Computed values

compound & symmetry & case & functional & remark & result \\
\hline
In3 S5 Tl1 & C2/m & - & r2SCAN & without LO-TO splitting & highest phonon wavenumber at q = 0 (without LO–TO splitting) 340 cm-1 \\
Bi2 Ca4 Te1 & I-42d & - & r2SCAN+rVV10 & - & Ca RMS displacement per axis at 0 K 0.056 Å; Bi RMS displacement per axis at 0 K 0.035 Å; Te RMS displacement per axis at 0 K 0.042 Å \\
Al1 Cu1 Hg2 Se4 & I-4 & hole carriers & r2SCAN+SOC & The undoped crystal's own electrons and holes change the coefficient by 10 μV/K or more up to 10¹⁸ per cm³ at 300 K, up to 10¹⁹ at 600 K and up to 10²⁰ at 900 K, and the second set's often at heavier doping and lower temperature too. Those values, of which some even have their sign reversed, hang on the gap, and on giving electrons and holes the same relaxation time. r2SCAN usually makes a gap too narrow. HSE06 gives these bands a gap of 0.82 eV & Seebeck coefficient (1e+18 cm⁻³ doping, 300 K) 229 μV K⁻¹; Seebeck coefficient (1e+19 cm⁻³ doping, 300 K) 354 μV K⁻¹; Seebeck coefficient (1e+20 cm⁻³ doping, 300 K) 188 μV K⁻¹; Seebeck coefficient (1e+21 cm⁻³ doping, 300 K) 77 μV K⁻¹ \\
Ba2Mg3Si4 & C2/m & - & r2SCAN & - & per cent change in a-axis length for a unit-cell volume change of 1 per cent 0.37; percentage b-axis strain at 1% volumetric strain 0.33; per cent change in c-axis length for a unit-cell volume change of 1 per cent 0.30 \\
La(CN2)F & P21/m & - & r2SCAN & - & average LO phonon energy 50 meV \\
Ba4 C2 Cu1 Na1 O10 & I-42m & - & r2SCAN+SOC & - & undoped Seebeck coefficient at 900 K in the density-of-states scattering model -487 μV K⁻¹ \\
Hg1 Se4 Sn1 Tl2 & I-42m & CB electrons & r2SCAN+SOC & The undoped crystal's own electrons and holes change the coefficient by 10 μV/K or more up to 10¹⁸ per cm³ at 900 K, and the second set's often at heavier doping and lower temperature too. Those values hang on the gap, and on giving electrons and holes the same relaxation time. r2SCAN usually makes a gap too narrow. HSE06 gives these bands a gap of 0.91 eV & (S²σ/τ)_max at T = 300 K 12 ×10¹⁰ W/(m K² s); (S²σ/τ)_max at T = 600 K 36 ×10¹⁰ W/(m K² s); (S²σ/τ)_max at T = 900 K 57 ×10¹⁰ W/(m K² s) \\
chalcopyrite MgSiP2 & I-42d & Mg 2p3/2 core level & HSE06 & - & BE relative to the VBM 48.90 eV \\
As1 K1 Zn1 & P63/mmc & - & HSE06 & - & high-frequency dielectric constant 7.51; optical refractive index 2.74; linear birefringence 0.932; sub-gap reflectivity R 0.217; electronic polarizability α_e 12.6 Å³ per formula unit \\
Ge1 S2 Sn1 & Pmn21 & - & r2SCAN+rVV10 & without LO-TO splitting & highest phonon wavenumber at q = 0 (without LO–TO splitting) 319 cm-1 \\
O6 Se2 Te1 & P21/c & hole carriers & r2SCAN+SOC & - & Seebeck coefficient (1e+18 cm⁻³ doping, 900 K) 665 μV K⁻¹; Seebeck coefficient (1e+19 cm⁻³ doping, 900 K) 467 μV K⁻¹; Seebeck coefficient (1e+20 cm⁻³ doping, 900 K) 271 μV K⁻¹; Seebeck coefficient (1e+21 cm⁻³ doping, 900 K) 94 μV K⁻¹ \\
spinel ZnCr2Se4 & - & - & r2SCAN & - & Zn RMS displacement per axis at 0 K 0.046 Å; Cr RMS displacement per axis at 0 K 0.042 Å; Se RMS displacement per axis at 0 K 0.039 Å \\
nickel manganite (NiMn2O4) & Imma & - & HSE06 & - & high-frequency dielectric constant 6.42; optical refractive index 2.53; linear birefringence 0.186; sub-gap reflectivity R 0.188; electronic polarizability α_e 11.4 Å³ per formula unit \\
B6 Ba3 Ge2 O16 & P-1 & - & r2SCAN & - & B rms displacement from equilibrium along a, ⟨u_a²⟩^(1/2), at 298 K 0.078 Å; root-mean-square displacement of boron atoms along b at 298 K 0.078 Å; u_rms of B along c at 298 K 0.074 Å; O rms displacement from equilibrium along a, ⟨u_a²⟩^(1/2), at 298 K 0.095 Å; root-mean-square displacement of oxygen atoms along b at 298 K 0.099 Å; u_rms of O along c at 298 K 0.098 Å \\
Cr1 Mo2 S4 Se2 & R3m & - & r2SCAN+rVV10 & - & E_f -0.83 eV/atom \\
B3 Nb2 & Cmcm & - & r2SCAN & - & plasma energy ħω_p along a 5.7 eV; Drude plasma frequency along b 4.8 eV; c-axis plasma frequency 6.4 eV \\
Cu1 La1 S3 Sr1 & Pnma & - & r2SCAN & - & mean on-site force constant Φ_ii of Sr 72 N/m; mean on-site force constant Φ_ii of La 115 N/m; mean on-site force constant Φ_ii of Cu 61 N/m; mean on-site force constant Φ_ii of S 101 N/m \\
Ge3 Ta5 & I4/mcm & 300 K & r2SCAN & - & force from third-order IFCs as % of that from second-order IFCs at classical thermal displacements 12; percent 4-phonon contribution to τ⁻¹ of heat-carrying phonons 7; percentage of lattice thermal conductivity from wave-like tunnelling 3 \\
lead(IV) oxide (PbO2) & Pnma & - & r2SCAN+SOC & The undoped crystal's own electrons and holes change the coefficient by 10 μV/K or more up to 10²¹ per cm³ at 300 K, up to 10²¹ at 600 K and up to 10²¹ at 900 K, and the second set's often at heavier doping and lower temperature too. Those values, of which some even have their sign reversed, hang on the overlap, and on giving electrons and holes the same relaxation time. r2SCAN can close a real gap. HSE06 gives these bands a gap of 0.50 eV & Seebeck tensor component S_cc at 300 K without doping -47 μV K⁻¹; Seebeck tensor component S_cc at 600 K without doping -61 μV K⁻¹; Seebeck tensor component S_cc at 900 K without doping -65 μV K⁻¹ \\
Br1 Lu1 S1 & Pmmn & 600 K & r2SCAN+rVV10 & - & intragrain lattice thermal conductivity along a for a grain size of 100 nm 2.3 W/m-K; b-axis lattice thermal conductivity of a single 100 nm grain 2.1 W/m-K; lattice thermal conductivity κ_L of an individual 100 nm crystallite along the c axis 0.28 W/m-K \\
cadmium selenite (CdSeO3) & Pnma & - & r2SCAN & - & high-frequency edge of the phonon DOS 797 cm-1; highest zone-centre LO frequency 797 cm-1; first moment of the normalized phonon density of states 325 cm-1; Debye characteristic temperature from the first moment of the phonon spectrum 623 K; largest gap in the phonon spectrum 150 cm-1; zero-point energy 60.4 meV per atom \\
Al1 Ga1 Sb2 & R3m & - & r2SCAN+rVV10 & without LO-TO splitting & highest phonon wavenumber at q = 0 (without LO–TO splitting) 324 cm-1 \\
As1 Co1 O4 & I41md & CB electrons & r2SCAN+U+SOC & - & (S²σ/τ)_max at T = 300 K 19 ×10¹⁰ W/(m K² s); (S²σ/τ)_max at T = 600 K 46 ×10¹⁰ W/(m K² s); (S²σ/τ)_max at T = 900 K 58 ×10¹⁰ W/(m K² s) \\
Gd1 O2 & C2/m & - & r2SCAN & - & Gd rms displacement from equilibrium along a, ⟨u_a²⟩^(1/2), at 298 K 0.067 Å; root-mean-square displacement of gadolinium atoms along b at 298 K 0.064 Å; u_rms of Gd along c at 298 K 0.064 Å; O rms displacement from equilibrium along a, ⟨u_a²⟩^(1/2), at 298 K 0.080 Å; root-mean-square displacement of oxygen atoms along b at 298 K 0.080 Å; u_rms of O along c at 298 K 0.080 Å \\